optB88-vdW on rev-vdW-DF2 geometries predicts that an ordered monolayer of the amine C12H27N (R-NH2 → RNH2*, R = dodecyl) on bare α-Al2O3(0001) (2.56 molecules per nm², 1 per cell) (remark: this kind of calculation missed its lab check; such changes were mostly too negative) has a change in work function on coating (the step in the vacuum level, with no band bending) of -1.75 eV.

ωB97M-V/SMD//B3LYP-D4 gives the aqueous cleavage of the Si-N bond of Si(OH)2-NH in the ring Si(OH)2NH(SiH2NH)3 (a cluster model of silicon nitride) by F⁻ (3 additional explicit water molecules, 1 M etchant, associative mechanism) (remark: this method missed its lab check; the change with temperature is unreliable; ωB97M-V's Si-N barriers are far below those from measured etch rates) a Gibbs energy barrier at 80 °C (largest rise from the reactants or any minimum reached first) of 88.4 kJ/mol and a log10 of the Eyring rate per bond in s⁻¹ (80 °C, 1 mol/L of etchant) of -0.2.

PBE0-D3(BJ)//ωB97X-D3(BJ) predicts that the reactant complex of the gas-phase ligand exchange Ti(N(CH3)2)2Cl2 + AlH3 → TiH(N(CH3)2)Cl2 + AlH2(N(CH3)2) (singlet) (remark: not checked against measurements) has an enthalpy at 298 K relative to the separated reactants of -97.4 kJ/mol.

transition-state theory on optB88-vdW//r²SCAN+rVV10 predicts that the reaction N-H* + MoCl5 → N-MoCl4* + HCl at a full inhibitor layer of HCOOH (bound by HCOOH + NH2* → CHO2* + NH3; 4.3 per nm²), less one molecule per cell, on a-Si3N4 with an areal density of 4.3 per nm² for NH2 and 4.3 per nm² for NH (supercell area 1.16 nm², p_gas = 10 Pa) (remark: not checked against measurements; its edge-sharing tetrahedra may be unusually reactive; one patch of a glass that a learned potential made; the slab has a lower form; with estimated vibrations) has a Arrhenius activation energy of the reaction from the adsorbed state (400 °C) of 1.29 eV, a log10 of the rate constant of the reaction from the adsorbed state in s⁻¹ (400 °C) of 3.5, a log10 of the reverse rate constant in s⁻¹ (400 °C) of 4.5 and a log10 of the reaction probability per collision (400 °C) of -4.1.

r²SCAN+rVV10 gives the reaction SiMe2(nBu)(NMe2) → C8H20NSi* + H* (by C-H scission; SiMe2(nBu)(NMe2) = butyl(dimethylamino)dimethylsilane) on clean Cu(111) (1.48 nm² supercell) (remark: not checked against measurements) a reaction energy (from the separated reactants to the adsorbed products, with the surface annealed) of -1.04 eV.

PBE0-D3(BJ)/SMD//B3LYP-D4 with 12 explicit outer waters gives the aqueous half-reaction [Ru(C6H5N3)(H2O)5]³⁺ + e⁻ ⇌ [Ru(C6H5N3)(H2O)5]²⁺ (ligand, in any protonation state: benzotriazole) (remark: the method's mean absolute error on like measurements is 0.19 V; a structure keeps a stray imaginary mode) a standard reduction potential vs SHE of 0.49 V.

transition-state theory on PBE0-D3(BJ) on r²SCAN+rVV10 geometries gives one Xe atom in densified a-SiO2 (remark: not checked against measurements; the glass is a bond-switching model; uncertain by an order of magnitude or more; a real film may be far more permeable) a log10 of the permeability in mol/(m s Pa) (dilute gas, 25 °C, median over 5 cells) of -89.8, a log10 of the permeability in mol/(m s Pa) (dilute gas, 200 °C, median over 5 cells) of -62.0, a log10 of the permeability in mol/(m s Pa) (dilute gas, 400 °C, median over 5 cells) of -47.9 and a log10 of the permeability in mol/(m s Pa) (dilute gas, 900 °C, median over 5 cells) of -33.7.

rev-vdW-DF2 gives gaseous Al(C7H9O2)3 (C7H9O2 has SMILES CC(=O)C1=C([O-])CCC1) (from the crystal with space group P21/c, 4 formula units per primitive cell) a dipole moment of 0.57 D and a mean Al-O bond length of 1.902 Å.

rev-vdW-DF2 predicts that Cl atom transfer from adsorbed RuCl2(CO) to the Al-terminated RuAl(100) surface, leaving RuCl(CO)* has a Ru-Cl distance in the transition state (breaking bond) of 3.51 Å, a magnitude of the transition state's imaginary frequency (rigid slab) of 47 cm-1, a net Bader charge on the adsorbate in the transition state of -2.98 e and a zero-point correction to the forward barrier of -0.01 eV.

r²SCAN+rVV10 gives polar orthorhombic Hf0.5Zr0.5O2 whose cation sites are 12.5% Y and 6.25% Ti, with 3.12% of the O sites vacant to compensate (0 GPa, one Hf13Zr13Y4Ti2O62 quasirandom supercell, lowest of the unconstrained ferroelectric switching paths found, 32 formula units) a volume per cation site (at the transition state) of 34.05 Å³ and a theoretical band gap (at the transition state) of 3.48 eV.

r²SCAN predicts that polar o-HfO2 with 25% of the cations replaced by Zr (stress-free, one SQS (Hf24Zr8O64), homogeneous switching, polar layers become spacers and spacers become polar) (remark: not checked against measurements; another path to the same state is lower) has a switching barrier of 67.5 meV per formula unit.

LDA gives w-GaN:In with In at 4.17% of cation sites (zero stress, one Ga46In2N48 special quasirandom structure (SQS)) (remark: not checked against measurements) a static permittivity perpendicular to c (at fixed strain) of 9.86 and a static permittivity along c (at fixed strain) of 10.87.